Crystal & Space group & Case & Functional & Formation energy [eV per atom] & measured \\
\hline
manganese carbide Mn7C & P4/mmm & - & r2SCAN meta-GGA & -0.02 & - \\
scandium fluoride & P-62c & - & r2SCAN meta-GGA & -4.12 & ScF3 (Pm-3m): formation enthalpy -1658 kJ/mol (298 K) \\
Sc2SiAs & Cmcm & NSP calculation & r2SCAN meta-GGA & -1.20 & - \\
gold hafnium sulfide Au2HfS3 & P2_1/m & - & r²SCAN+rVV10 & -0.89 & - \\
lanthanum tin oxide La2Sn2O5 & P-4m2 & - & r²SCAN+rVV10 & -2.59 & - \\
zinc platinum chromium oxide ZnPtCrO3 & P1 & - & r²SCAN+U & -1.62 & - \\
beryllium tin sulfide Be4SnS4 & P3m1 & - & r²SCAN+rVV10 & -1.07 & - \\
magnesium vanadium oxide Mg4VO5 & P-3m1 & - & r2SCAN meta-GGA & -2.77 & - \\